Compound	Symmetry	Theory	Result
Lu5Si3B	P63/mcm	r2SCAN meta-GGA	nearest neighbours (Lu–B) 2.50 Å; nearest neighbours (Lu–Si) 2.89 Å
Na4Cd3PuO8	R-3m	r2SCAN meta-GGA	nearest neighbours (Pu–O) 2.10 Å; nearest neighbours (Cd–O) 2.22 Å; nearest neighbours (Na–O) 2.35 Å
La8RhSb2	C2/m	r2SCAN meta-GGA	nearest neighbours (La–Rh) 2.88 Å; nearest neighbours (La–Sb) 3.29 Å
V(BF4)2	C2/c	r²SCAN+U	nearest neighbours (B–F) 1.34 Å; nearest neighbours (V–F) 2.09 Å
Ca2CuIn6Sn2	P4/mmm	r2SCAN meta-GGA	nearest neighbours (Cu–In) 2.76 Å; nearest neighbours (In–In) 3.02 Å; nearest neighbours (Ca–Sn) 3.27 Å
CaZnOSe	Pca21	r2SCAN meta-GGA	nearest neighbours (Zn–O) 1.94 Å; nearest neighbours (Ca–O) 2.26 Å; nearest neighbours (Zn–Se) 2.43 Å
AgRuO3	Pmmm	r2SCAN meta-GGA	nearest neighbours (Ru–O) 1.83 Å; nearest neighbours (Ag–O) 2.28 Å
Rb3ReO5	P3121	r2SCAN meta-GGA	nearest neighbours (Re–O) 1.79 Å; nearest neighbours (Rb–O) 2.77 Å
Cs6O2Te	P31m	r²SCAN+rVV10	nearest neighbours (Cs–O) 2.83 Å; nearest neighbours (Cs–Te) 3.90 Å
Sc8Ru2Zn	Imm2	r2SCAN meta-GGA	nearest neighbours (Sc–Ru) 2.55 Å; nearest neighbours (Sc–Zn) 2.66 Å
Ca2Ge2Bi	Cmmm	r²SCAN+rVV10	nearest neighbours (Ge–Ge) 2.49 Å; nearest neighbours (Ge–Bi) 2.96 Å; nearest neighbours (Ca–Ge) 3.11 Å
LaPt2Zn2	P4/mmm	r2SCAN meta-GGA	nearest neighbours (Pt–Zn) 2.56 Å; nearest neighbours (La–Pt) 3.23 Å
SrSn3Se4	Cmmm	r²SCAN+rVV10	nearest neighbours (Sn–Se) 3.01 Å; nearest neighbours (Sr–Se) 3.06 Å
LiInSnO4	Imma	r2SCAN meta-GGA	nearest neighbours (Li–O) 2.03 Å; nearest neighbours (Sn–O) 2.07 Å; nearest neighbours (In–O) 2.17 Å
ErRhIn	P-62m	r2SCAN meta-GGA	nearest neighbours (Rh–In) 2.72 Å; nearest neighbours (Er–Rh) 2.97 Å
La2ZnTiO6	R-3	r2SCAN meta-GGA	nearest neighbours (Ti–O) 1.95 Å; nearest neighbours (Zn–O) 2.08 Å; nearest neighbours (La–O) 2.39 Å
W7Cr	R-3m	r2SCAN meta-GGA	nearest neighbours (W–Cr) 2.68 Å
PbMn2F8	I-42m	r²SCAN+U	nearest neighbours (Mn–F) 1.83 Å; nearest neighbours (Pb–F) 2.44 Å
NaOs(PO4)2	C2/m	r2SCAN meta-GGA	nearest neighbours (P–O) 1.47 Å; nearest neighbours (Os–O) 1.92 Å; nearest neighbours (Na–O) 2.33 Å
Sr5Ge7	P-62m	r2SCAN meta-GGA	nearest neighbours (Ge–Ge) 2.56 Å; nearest neighbours (Sr–Ge) 3.08 Å
La3PdAu2Hg2In	Amm2	r2SCAN meta-GGA	nearest neighbours (Pd–In) 2.74 Å; nearest neighbours (Pd–Hg) 2.91 Å; nearest neighbours (Au–In) 2.99 Å; nearest neighbours (La–Au) 3.15 Å
C12H14Cl2Te	P-1	r²SCAN+rVV10	nearest neighbours (C–H) 1.08 Å; nearest neighbours (C–C) 1.21 Å; nearest neighbours (C–Te) 2.02 Å; nearest neighbours (Te–Cl) 2.51 Å
CeGdS2	R-3m	r2SCAN meta-GGA	nearest neighbours (Gd–S) 2.80 Å; nearest neighbours (Ce–S) 2.89 Å
CaCu2F6	C2/m	r²SCAN+U	nearest neighbours (Cu–F) 1.88 Å; nearest neighbours (Ca–F) 2.26 Å